* CsAlSe2 (space group C2/c, no. 15): DFT (LDA) (remark: doubtful: it includes the strain energy of another functional's geometry) formation energy -1.17 eV atom⁻¹
* TaRhCu4 (space group F-43m, no. 216): DFT-r2SCAN formation energy -0.14 eV atom⁻¹
* Co3PdNi4 (space group Cm, no. 8): DFT-r2SCAN (remark: doubtful: it includes the strain energy of another functional's geometry) formation energy 0.04 eV atom⁻¹
* Ag5Cu2Au (space group P1): DFT-r2SCAN formation energy 0.03 eV atom⁻¹
* ordered Ca0.5Sr0.5InCl3 (space group R3, no. 146): DFT-PBEsol formation energy -1.78 eV atom⁻¹
* Zr2Co3Ni (space group R-3m, no. 166): BEEF-vdW formation energy -0.31 eV atom⁻¹
* LuCuCoP2 (space group I-4m2, no. 119): DFT-HSE06 (remark: doubtful: it includes the strain energy of another functional's geometry) formation energy -0.71 eV atom⁻¹
* C2H4N2Te2 (space group P2_1/c, no. 14): DFT-r2SCAN (remark: doubtful: it includes the strain energy of another functional's geometry) formation energy 0.23 eV atom⁻¹
* LiNbRhGa (space group F-43m, no. 216): DFT-r2SCAN formation energy -0.58 eV atom⁻¹
* MgZnHg4Te6 (space group Cm): DFT-r2SCAN formation energy -0.39 eV atom⁻¹
* Mn14CrCo (space group P4/mmm, no. 123): DFT-PBEsol formation energy 0.02 eV atom⁻¹
* Bi2Ge2Se7 (space group C2/m, no. 12): MACE-MPA-0 (machine-learned potential) formation energy -0.13 eV atom⁻¹
* WCu4 (space group I4/m, no. 87): rev-vdW-DF2 (remark: doubtful: it includes the strain energy of another functional's geometry) formation energy 0.39 eV atom⁻¹
* AuAlF5 (space group P4/n, no. 85): r²SCAN+D3(BJ)-ATM+SOC (remark: doubtful: it includes the strain energy of another functional's geometry) formation energy -2.43 eV atom⁻¹
* NbPtCu4 (space group F-43m, no. 216): DFT-PBEsol formation energy -0.17 eV atom⁻¹
* C26H26Br2N2Te3 (space group P-1, no. 2): DFT (LDA) (remark: doubtful: it includes the strain energy of another functional's geometry) formation energy 0.02 eV atom⁻¹
* OF2 (space group P42/mnm): SevenNet-0 (machine-learned potential) (remark: doubtful: it includes the strain energy of another functional's geometry) formation energy 0.65 eV atom⁻¹
* SnSb3 (space group I4/mmm): revTPSS formation energy -0.01 eV atom⁻¹
* Y2Li2In (space group P4/mbm, no. 127): DFT (LDA) (remark: doubtful: it includes the strain energy of another functional's geometry) formation energy -0.16 eV atom⁻¹
* Al3Se2 (space group R-3m, no. 166): DFT-r2SCAN formation energy -0.28 eV atom⁻¹
* Ni2Al3 (space group I4/mmm, no. 139): DFT-r2SCAN formation energy -0.53 eV atom⁻¹ [lab value: Ni2Al3 (hexagonal, P-3m1): formation enthalpy -282.4 kJ/mol (298 K)]
* CuGePS (space group R3m, no. 160): DFT-r2SCAN formation energy -0.30 eV atom⁻¹
* LaFe3O4 (space group Pm-3n, no. 223): DFT-HSE06 formation energy -1.83 eV atom⁻¹
* K2ThCu2S4 (space group C2/m, no. 12): DFT-r2SCAN formation energy -1.44 eV atom⁻¹
* ordered PtTe0.75Se1.25 (space group Pm, no. 6): DFT-r2SCAN formation energy -0.36 eV atom⁻¹
* TiRh2B4 (space group Immm): RPA@r²SCAN (remark: doubtful: it includes the strain energy of another functional's geometry) formation energy -0.59 eV atom⁻¹
* NiZnAs (space group P4/nmm): DFT-PBEsol formation energy -0.26 eV atom⁻¹
* HfSi3C4 (space group Amm2, no. 38): MACE-MPA-0 (machine-learned potential) formation energy -0.01 eV atom⁻¹
* PdCo3 (space group P-6m2): DFT-PBEsol formation energy 0.08 eV atom⁻¹
* IrNi7 (space group Fm-3m): DFT-r2SCAN (remark: doubtful) formation energy 0.01 eV atom⁻¹
* ordered Ga0.875Al0.125As0.25Sb0.75 (space group Pm, no. 6): DFT-r2SCAN formation energy -0.27 eV atom⁻¹
* CuSbF6 (space group P3m1, no. 156): r²SCAN+D3(BJ) formation energy -2.17 eV atom⁻¹